Simulation summary

According to PBEsol+DMFT at 600 K, Ca₂MnO₃ (P3̄m1) (double counting: following, kelvin: 600) has a magnetic ions' share of the states at the poorer edge of the gap by DMFT, taken as 0 if there is no gap or a wide band sets it of 13 % and a mean lasting moment of the Mn atoms by DMFT of 4.9 μB.